DFT results

Compound, Space group, System, Functional, Calculated smallest direct gap [eV]
MgZnSe2, -, "(11-20) film, about 8 Å thick ({110} on the underlying cubic axes)", GLLB-SC, 4.130
Al2PSb, P3m1, "(11-20) surface, 4.1 Å film", HSE06@PBE, 2.494